The (110) facet of YNb2Ga4 (I4/mmm) was studied in the study of adsorption in HSE06 (starting from r²SCAN's structures), where its N adsorption energy (HSE06) equals -1.46 eV.

Within the study of adsorption in HSE06 (starting from r²SCAN's structures), the (0001) facet of Nb5Ge3B (P63/mcm) is found to have a N adsorption energy (HSE06) of -1.71 eV.

Within the study of adsorption in HSE06 (starting from r²SCAN's structures), the (11-21) facet of LaNi3Cu2 (P6/mmm) is found to have a N adsorption energy (HSE06) of -0.45 eV, an O adsorption energy (HSE06) of -0.97 eV and a nitrogen adsorption energy minus oxygen adsorption energy with the HSE06 hybrid functional of 0.517 eV.

The (101) facet of TiNiGe (Pnma) was studied in the study of adsorption in HSE06 (starting from r²SCAN's structures), where its N adsorption energy (HSE06) equals -2.17 eV, its O adsorption energy (HSE06) equals -2.55 eV and its nitrogen adsorption energy minus oxygen adsorption energy with the HSE06 hybrid functional equals 0.388 eV.